Computed values

When interstitial H near the interface of SiO2 on relaxed Si0.25Ge0.75(001) (1.2 Å into the amorphous SiO2 from interface 2, bonded to 1 Ge at charge +1, bonded to 1 Si at charge -1) is calculated with TASK (remark: one site in one model; its rebonding leaves an atom further out short of a bond; its depth differs with its charge; the same calculation in HSE06 missed its lab check), the transition level above valence band of Si0.25Ge0.75 (+1/-1) is 0.00 eV.